Computed values

Ca5In2As in I4/mcm / DFT (r2SCAN) / states at the Fermi level per eV per atom of its element (Ca 3d): 0.31 / states at the Fermi level per eV per atom of its element (In 5s): 0.022 / states at the Fermi level per eV per atom of its element (In 5p): 0.76 / states at the Fermi level per eV per atom of its element (As 4s): 0.003 / states at the Fermi level per eV per atom of its element (As 4p): 0.22